Simulation summary

- Pd5Cu (P-62m): rSCAN (remark: doubtful) density of states within about 0.2 eV of the Fermi energy 1.800 states/eV per atom
- RuB (ruthenium monoboride) (P-6m2): optB88-vdW density of states within about 0.2 eV of the Fermi energy 0.291 states/eV per atom, mean Fermi velocity ⟨vF⟩ 6.370 10⁵ m/s
- Rb2RuBr6 (Fm-3m): DFT-PBEsol density of states within about 0.2 eV of the Fermi energy 0.599 states/eV per atom, spin polarization near the Fermi level -99.66 %, isotropic shear modulus μ (Hill approximation) 6.60 GPa, VRH-averaged elastic modulus E 17.16 GPa, single-crystal elastic constant C11 20.01 GPa, single-crystal elastic constant C12 11.40 GPa
- BaMgAu (P4/nmm): DFT-PBEsol density of states within about 0.2 eV of the Fermi energy 0.728 states/eV per atom, isotropic shear modulus μ (Hill approximation) 10.82 GPa, VRH-averaged elastic modulus E 28.46 GPa, single-crystal elastic constant C11 53.00 GPa, single-crystal elastic constant C12 25.89 GPa, single-crystal elastic constant C13 22.06 GPa
- TiCr3Al2 (P4/mmm): DFT (r2SCAN) (remark: doubtful) density of states within about 0.2 eV of the Fermi energy 0.527 states/eV per atom, spin polarization near the Fermi level -70.31 %, isotropic shear modulus μ (Hill approximation) 95.58 GPa, VRH-averaged elastic modulus E 227.7 GPa, single-crystal elastic constant C11 211.2 GPa, single-crystal elastic constant C12 75.89 GPa
- B2 MnPd (Pm-3m), (001) plane strained biaxially by +1.2%: SCAN (remark: not the ground state) density of states within about 0.2 eV of the Fermi energy 0.394 states/eV per atom, spin polarization near the Fermi level -33.93 %, maximum local spin moment 4.144 μB [expt.: unstrained MnPd (CuAuI type, P4/mmm): ordered moment 4.4 μB (for Mn, 298 K, neutron diffraction)]
- ZrNbN2 (Pmmn): LDA (VWN) density of states within about 0.2 eV of the Fermi energy 0.418 states/eV per atom
- IrB (iridium monoboride) (P4/nmm): AM05 density of states within about 0.2 eV of the Fermi energy 0.327 states/eV per atom, mean Fermi velocity ⟨vF⟩ 5.283 10⁵ m/s
- Zr2InN (R3m): DFT (r2SCAN) density of states within about 0.2 eV of the Fermi energy 0.425 states/eV per atom, mean Fermi velocity ⟨vF⟩ 4.199 10⁵ m/s
- SrCa2LaRu (P4/mmm): DFT-PBEsol density of states within about 0.2 eV of the Fermi energy 0.838 states/eV per atom, isotropic shear modulus μ (Hill approximation) 17.53 GPa, VRH-averaged elastic modulus E 44.72 GPa, single-crystal elastic constant C11 53.59 GPa, single-crystal elastic constant C12 12.34 GPa, single-crystal elastic constant C13 22.04 GPa
- ZnBiP (I2_12_12_1): DFT (LDA) density of states within about 0.2 eV of the Fermi energy 0.030 states/eV per atom
- La2PTe (P4/mmm): hybrid DFT (HSE06) density of states within about 0.2 eV of the Fermi energy 0.295 states/eV per atom, mean Fermi velocity ⟨vF⟩ 8.443 10⁵ m/s